Simulation summary

[hybrid DFT (HSE06)] KH2Te (Cmcm): theoretical energy gap including spin-orbit interaction = 0.00 eV
[DFT (r2SCAN)] RhPtAl (I4mm, No. 107): L* (CIELAB colour) = 80, a* (CIELAB colour) = -1, b* coordinate in CIELAB colour space = 4, colour coordinate C* (CIELAB) = 4
[DFT (r2SCAN)] Y2ZrNbN4 (P2/m, No. 10): 4d-projected electron count per Y site in the occupied bands = 1.6, DOS-weighted average of E − EF over occupied Y 4d states = -4.03 eV, 4d-projected electron count per Zr site in the occupied bands = 2.3, DOS-weighted average of E − EF over occupied Zr 4d states = -4.31 eV, 4d-projected electron count per Nb site in the occupied bands = 3.3, DOS-weighted average of E − EF over occupied Nb 4d states = -3.81 eV
[DFT (r2SCAN)] Ti2CuZn (P4/mmm): reflection dip wavelength λ_dip = 640 nm, reflectivity at the bottom of the spectral dip = 46 %